MnCaCl4 (space group P2/m, monoclinic); r2SCAN+U+rVV10; net spin moment: 0.00 μB/atom
VTeSe4 (space group C2/m); r2SCAN+rVV10; net spin moment: 0.19 μB/atom
Np3MnN6 (space group Cmc2_1, orthorhombic); r2SCAN; net spin moment: 1.00 μB/atom
Mo2VB4 (space group Immm, orthorhombic); r2SCAN; net spin moment: 0.00 μB/atom
V2CoMg2O8 (space group Cmce, orthorhombic); r2SCAN+U; net spin moment: 0.23 μB/atom
InV4Nb (space group F-43m, cubic); r2SCAN; net spin moment: 0.00 μB/atom
RuRb3O5 (space group P3_121, trigonal); r2SCAN; net spin moment: 0.04 μB/atom
VKPS5 (space group C2/m, monoclinic); r2SCAN+rVV10; net spin moment: 0.12 μB/atom
Na3Y2PuTe6 (space group C2/m); r2SCAN+rVV10; net spin moment: 0.00 μB/atom
Rh2CeP2 (space group P4/nmm, tetragonal); r2SCAN; net spin moment: 0.00 μB/atom
Al16Rh7Zr6 (space group Fm-3m, cubic); r2SCAN; net spin moment: 0.08 μB/atom
Mn2FeTi3P6O24 (space group R3, rhombohedral); r2SCAN+U; net spin moment: 0.39 μB/atom
LiNiAlF6 (space group P42nm); r2SCAN+U; net spin moment: 0.00 μB/atom
Na4Ce3PuS8 (space group R-3m); r2SCAN; net spin moment: 0.00 μB/atom
RuCaBa2O6 (space group Fm-3m, cubic); r2SCAN; net spin moment: 0.20 μB/atom
Mo2NpO6 (space group P4_2/mnm, tetragonal); r2SCAN+U; net spin moment: 0.78 μB/atom